Computed values

Formula & Symmetry & Theory & Volume [Å3/atom] \\
\hline
MoMn4Fe3 & Fmmm & r²SCAN & 12.9 \\
WSc2MgTe6 & P-1, #2 & r2SCAN+rVV10 & 27.9 \\